When AuAg2Sn3 (space group Cmmm) is calculated with DFT-PBE, the density of states N(E) averaged over approximately E<sub>F</sub> ± 0.2 eV is 0.376 states/eV per atom.
We ran PET-MAD-S 1.6+D3(BJ) (machine-learned potential) on 3R-MoSe2 (space group R3m) and found that its volume per atom is 20.6 Å³/atom.
We ran DFT (r2SCAN) on HfGeO4 (space group Cmmm) and found that its lowest zone-center optical phonon frequency (negative if imaginary) is 140.9 cm⁻¹.
When Rb2WBr6 (space group Fm-3m, no. 225) is calculated with DFT-PBE, the density of states N(E) averaged over approximately E<sub>F</sub> ± 0.2 eV is 1.264 states/eV per atom, the Voigt–Reuss–Hill shear modulus is 4.82 GPa, the modulus of elasticity (Hill average) is 12.45 GPa, the elastic stiffness constant C<sub>11</sub> is 14.47 GPa, the elastic stiffness constant C<sub>12</sub> is 7.74 GPa and the elastic stiffness constant C<sub>44</sub> is 6.12 GPa.